{"compound": "hydroxylated (0001) surface of hexagonal La2O3 with 10.0 OH groups per nm²", "system": "O atom (in C3H8AlO2; bonded to H and Al; accepting an H bond from O) of the adsorbed product of the step O-AlMe(OiPr)* + H2O → O-Al(OH)(OiPr)* + CH4 (earlier: AlMe2(OiPr) monomer binds at O-H and loses Me as CH4), surface coverage 0.83 nm⁻²", "method": "r2SCAN ΔSCF on r2SCAN+rVV10 geometries", "remark": "not checked against measurements; one of several forms of this termination; the surface is metastable, as it has a lower form; the product may have lower forms", "initial-state contribution to the O 1s core-level shift relative to O bonded to 2 H in gas-phase H2O [eV]": -1.71}
{"compound": "one O2 molecule on unsupported graphene with a divacancy whose 4 dangling-bond sites are occupied by O in place of C", "method": "r2SCAN+rVV10", "remark": "r2SCAN+rVV10 missed its lab check on the few such cases measured; may not be converged; one such state, which may not be the lowest", "ΔE_chem vs free gas [eV]": 0.41}
{"compound": "elementary step Al(CH3)3* → Al(CH3)2* + CH3* on NiAl(110) (Al/Ni termination) precovered with 2.4 acetylacetonate per nm²", "system": "1.64 nm² cell, acac: acetylacetonate", "method": "r2SCAN+rVV10//rev-vdW-DF2", "remark": "the same calculation in rev-vdW-DF2 missed its lab check on clean surfaces' barriers", "reverse barrier height, Eb,rev, from products at infinite separation on the surface [eV]": 0.85}
{"compound": "monoclinic Ga2O3", "system": "Hf-vacancy pair (HfGa–VGa), charge -1, spin 1/2, on the Ga site with 4 O at a mean 1.84 Å and the Ga site with 4 O at a mean 1.84 Å, about Cs symmetry, nucleus: Ga with 4 O at 1.83 to 1.86 Å, 3.27 Å from the atom with the most spin, mean of 2 alike", "method": "hybrid DFT (HSE06)", "remark": "this charge is never the stable one; the isotropic part lacks core polarization", "principal value of A(⁶⁹Ga) closest to zero [MHz]": -2.71, "intermediate-magnitude principal value of the ⁶⁹Ga hyperfine tensor [MHz]": -3.79, "largest-magnitude principal value of the ⁶⁹Ga hyperfine tensor [MHz]": -4.04}